First-principles data

Formula & Space group & Case & Method & Remark & Substitution energy [eV] \\
\hline
CuAu-ordered CuAlS$_{2}$ & - & O$_{S}$, 1 in 32 & PBEsol & - & -1.6 \\
Tl2ReCl6 & Fm-3m & Pb substituting for Tl, 1 in 8 & BLYP & not the ground state; doubtful: it includes the strain energy of another functional's geometry & 1.1 \\
In$_{2}$Al$_{4}$N$_{3}$P$_{3}$ & P1 & Sn$_{In}$ (site 1 of 2), 1 in 4 & LDA & doubtful: it includes the strain energy of another functional's geometry & 0.6 \\
WAl$_{5}$ & P6$_{3}$22 & As$_{Al}$ (site 2 of 3), 1 in 40 & N12 & doubtful: it includes the strain energy of another functional's geometry & 0.5 \\